{"formula": "(101)-oriented alpha-cristobalite SiO₂ with 4.9 Q3 Si-OH surface sites per nm²", "case": "band of the rock of CH3 bonded to Si (the 3rd highest in wavenumber of 4 such; one mode per cell) at the reacting site after the step O-H* + SiMe3Cl → O-SiMe2Cl* + CH4, cell area 1.6 nm²", "xc": "PBEsol", "remark": "not checked against measurements; the product may have lower forms", "infrared intensity (per cell, field normal to the surface) [km/mol]": 6.9}
{"formula": "Si(100)-(2×1) with coadsorbed NH₂ and H (one pair per dimer, all NH₂ along one edge of the dimer row)", "case": "band of the symmetric N-H stretch of NH2 bonded to Si (4 modes per cell) at the reacting site before the step N-H* + MoO2Cl2 → N-MoO2Cl* + HCl, cell area 1.2 nm²", "xc": "PBEsol", "remark": "not checked against measurements; rough, from few k-points", "infrared intensity (per cell, summed over both in-plane directions) [km/mol]": 30}